Calculated properties

| Crystal | Symmetry | Functional | Remark | Result |
|---|---|---|---|---|
| ordered KAl0.5Ga0.5Te2 | I-42m | DFT-HSE06 | without LO-TO splitting | highest Γ-point phonon frequency 322 cm^-1 |
| BaRh2GeAs | Fmm2 | DFT-r2SCAN | - | unit-cell parameter a 5.790 Å; cell length b 5.792 Å; lattice parameter c 12.91 Å; mass per unit volume 7.530 g/cm³; average nearest-neighbour interatomic distance 2.634 Å; average nearest-neighbor distance around Ba (CN = 20) 3.735 Å |
| ZrTi4VN6 | R3 | PBEsol+DMFT | - | maximum dynamically screened moment of a d shell in the paramagnetic state 0.399 μB; maximum equal-time d-shell moment 1.778 μB; quasiparticle mass enhancement 1.300 |
| Al2Se5 | I4/m | AM05 | - | calculated minimum vertical band gap 1.864 eV |